Q: What does HSE06 give for the Ti-Zr pair (Ti_Hf–Zr_Hf) in m-HfO2 (charge -1, spin 1/2, about C1 symmetry, nucleus: Zr with 7 O at 2.03 to 2.29 Å, part of the defect, 3.85 Å from the atom with the most spin)?
A: The net spin on the atom (in its Voronoi cell) is 0.003 electrons and the net d spin on the atom (in its PAW sphere) is 0.003 electrons.

Q: What does PBEsol on HSE06 geometries give for the Ga-H pair (Ga_Si–H_i) in 4H-CSi (4H polytype, charge -1, spin 1/2, on the quasi-cubic site of Si, about Cs symmetry, nucleus: Si with 4 C at 1.87 to 1.91 Å and 1 H at 1.95 Å, 1.95 Å from the atom with the most spin, mean of 2 alike) (remark: this charge is never the stable one)?
A: The net spin on the atom (in its Voronoi cell) is 0.019 electrons.

Task: estimate the HSE06 result for the Zr-vacancy pair (Zr_Y–V_Y) in bixbyite O3Y2 (charge -1, spin 1/2, on the Y site with 6 O at a mean 2.28 Å and the Y site with 6 O at a mean 2.28 Å, about C1 symmetry, nucleus: Y with 6 O at 2.11 to 2.40 Å, 2.4 Å from the atom with the most spin) (remark: this charge is never the stable one).
Answer: net spin on the atom (in its Voronoi cell) -0.005 electrons, net s spin on the atom (in its PAW sphere) -0.001 electrons, net p spin on the atom (in its PAW sphere) -0.002 electrons, net d spin on the atom (in its PAW sphere) -0.006 electrons and net f spin on the atom (in its PAW sphere) 0.001 electrons

Task: estimate the PBEsol on HSE06 geometries result for the In–vacancy pair (In_Ge–V_Ge) in α-Ge (at the measured lattice, charge -2, spin 1/2, about C2h symmetry, nucleus: Ge with 4 Ge at 2.45 to 2.49 Å, 4.61 Å from the atom with the most spin, mean of 2 alike) (remark: probably depends on the cell's size; sensitive to the k-mesh).
Answer: net spin on the atom (in its Voronoi cell) 0.000 electrons

Q: What does r²SCAN on HSE06 geometries give for Co replacing Zr in monoclinic O2Zr (charge 0, spin 5/2, about C1 symmetry, nucleus: Zr with 7 O at 2.05 to 2.26 Å, 3.8 Å from the atom with the most spin)?
A: The net spin on the atom (in its Voronoi cell) is 0.011 electrons.

Q: What does r²SCAN on HSE06 geometries give for Au on Si's site next to interstitial Li in diamond cubic Si (Fd-3m) (charge 0, spin 1, about C3v symmetry, nucleus: Si with 4 Si at 2.36 Å, 5.95 Å from the atom with the most spin, mean of 6 alike) (remark: the ground state is unsure)?
A: The net spin on the atom (in its Voronoi cell) is 0.033 electrons.

Task: estimate the r²SCAN on HSE06 geometries result for S replacing O in ordered Hf0.5Zr0.5O2 (Pc) (polar orthorhombic phase, Hf and Zr in alternate (001) planes, charge -1, spin 1/2, on the O site with 1 Hf and 2 Zr at a mean 2.11 Å, about C1 symmetry, nucleus: Hf with 7 O at 2.06 to 2.24 Å, 3.29 Å from the atom with the most spin).
Answer: net spin on the atom (in its Voronoi cell) 0.026 electrons

Task: estimate the HSE06 result for interstitial Ir in wurtzite GaN (P63mc) (charge +2, spin 1/2, about Cs symmetry, nucleus: Ir with 3 N at 1.74 to 2.18 Å and 4 Ga at 2.33 to 2.73 Å, part of the defect and with the most spin) (remark: this charge is never the stable one).
Answer: net spin on the atom (in its Voronoi cell) 0.518 electrons, net s spin on the atom (in its PAW sphere) 0.055 electrons, net p spin on the atom (in its PAW sphere) 0.006 electrons, net d spin on the atom (in its PAW sphere) 0.474 electrons and net f spin on the atom (in its PAW sphere) 0.001 electrons

Task: estimate the DD-PBE0 on HSE06 geometries result for vanadium (V, which isn't a vacancy) on Al's site in wurtzite AlN (P63mc) (charge -1, spin 3/2, about C1 symmetry, nucleus: V with 4 N at 2.06 to 2.11 Å, part of the defect and with the most spin).
Answer: net spin on the atom (in its Voronoi cell) 2.558 electrons

Task: estimate the HSE06 result for Au replacing Ga in zincblende GaP (F-43m) (charge +1, spin 3/2, about Td symmetry, nucleus: P with 4 Ga at 2.36 Å, 9.74 Å from the atom with the most spin, mean of 12 alike) (remark: the ground state is unsure).
Answer: net spin on the atom (in its Voronoi cell) 0.010 electrons and net p spin on the atom (in its PAW sphere) 0.006 electrons

Q: What does r²SCAN on HSE06 geometries give for Al on Si's site next to a vacancy of O in HfSiO4 (I41/amd) (charge 0, spin 1/2, about Cs symmetry, nucleus: Hf with 7 O at 2.06 to 2.21 Å, 3.05 Å from the atom with the most spin)?
A: The net spin on the atom (in its Voronoi cell) is 0.088 electrons.